trigonal VGaSb in #151 by DFT-PBEsol → lattice constant a 4.989 Å, lattice constant c 6.941 Å, density 8.070 g/cm³, mean distance to the nearest neighbour 2.715 Å, shortest distance between two atoms 2.705 Å
GeSi5C5Sn in P3m1, Ga substituting for Si (site 1 of 5), 1 in 15 by DFT-PBEsol → lattice constant a 3.240 Å, lattice constant c 16.73 Å, mean distance from the doped site to its 4 nearest neighbours 2.072 Å, change in volume per atom 1.238 %
triclinic MnTiSe3 in #1 by r2SCAN+rVV10 → lattice constant a 3.555 Å, lattice constant b 3.662 Å, lattice constant c 9.544 Å
Sc4S3Se3, scandium-site tin (Sn_Sc) (next to 4 S and 2 Se) in a sheet, 1 out of 8 by DFT-PBE → lattice constant a 3.842 Å, lattice constant b 6.625 Å, height between the outermost atoms 6.387 Å, mean distance from the doped site to its 6 nearest neighbours 2.828 Å, change in area per atom 1.384 %
NbO2 in I41/a, Sb substituting for Nb, 1 in 8 by DFT-PBEsol → lattice constant a 9.645 Å, lattice constant c 6.138 Å, mean distance from the doped site to its 6 nearest neighbours 2.187 Å, change in volume per atom 3.417 %
hexagonal Ga2SeS in #187, sulfur-site bismuth (Bi_S), 1 out of 8 by r2SCAN+rVV10 → lattice constant a 3.704 Å, mean distance from the doped site to its 3 nearest neighbours 2.675 Å
monoclinic GeSn2N4 in #11 by DFT-PBEsol → lattice constant a 8.523 Å, lattice constant b 3.309 Å, lattice constant c 8.610 Å, density 5.727 g/cm³, mean distance to the nearest neighbour 1.923 Å, β of the conventional cell 119.1 °
tetragonal MgZnO2 in #123, zinc-site copper (Cu_Zn), (001)-oriented, in-plane biaxial strain of -1.5%, 1 of 8 sites doped by DFT-PBEsol → lattice constant a 2.959 Å, lattice constant c 4.318 Å, mean distance from the doped site to its 6 nearest neighbours 2.115 Å, change in volume per atom 0.526 %
LuFe2 in Fd-3m, Ta substituting for Lu, 25% Ta by DFT-PBEsol → lattice constant a 6.944 Å, mean distance from the doped site to its 16 nearest neighbours 2.886 Å, change in volume per atom -2.753 %
trigonal WMoS2Se2 in #156 by PBE+D3(BJ) → lattice constant a 3.212 Å, lattice constant c 24.88 Å
hexagonal NbWS2Se2 in #187 by PBE+D3(BJ) → lattice constant a 3.274 Å, lattice constant c 12.39 Å
AlGaB4N6 in Pm, Ge substituting for B (site 1 of 4), 1 in 8 by DFT-r2SCAN → lattice constant a 4.894 Å, lattice constant b 2.829 Å, lattice constant c 6.932 Å, mean distance from the doped site to its 4 nearest neighbours 1.866 Å, change in volume per atom 6.304 %